PET-OMat-S (machine-learned potential) gives HgMn2Mg3S6 in P3m1, No. 156 (remark: not the ground state) a lowest optical phonon at the zone centre (negative if imaginary) of 25.89 cm⁻¹.

ωB97X gives HgSnS2 in R3m, No. 160 a theoretical band gap of 5.24 eV.

r2SCAN+SOC gives PbPtMg2Sr in I4mm, No. 107 a formation energy of -0.61 eV/atom.

r2SCAN predicts that InLaC in P4/nmm, No. 129 has a Drude plasma energy (mean over directions) of 4.845 eV, a Drude plasma energy (in the basal plane) of 5.726 eV, a Drude plasma energy (along c) of 2.205 eV, a resistivity times mean free path, ρλ (mean over directions) of 14.87 10⁻¹⁶ Ω m², a resistivity times mean free path, ρλ (in the basal plane) of 10.93 10⁻¹⁶ Ω m² and a resistivity times mean free path, ρλ (along c) of 53.12 10⁻¹⁶ Ω m².

PBEsol predicts that LuCsS2 in P63/mmc, No. 194 has a static dielectric constant of 12.7.

PBE0 gives stannite-type HgCu2GeS4 a theoretical band gap of 1.86 eV. Experiment gives HgCu2GeS4 (high-temperature orthorhombic, Pmn21) a band gap of 1.6 eV.

r2SCAN gives pyrochlore lutetium stannate (remark: without LO-TO splitting) a highest zone-center phonon frequency of 764 cm-1.

PBEsol predicts that Al2GaN3 in Imm2, No. 44 (+1.5% strain applied along the [001] axis) has an energy relative to the unstrained cell of 1.312 meV/atom and a uniaxial stress, positive in tension of 2.707 GPa.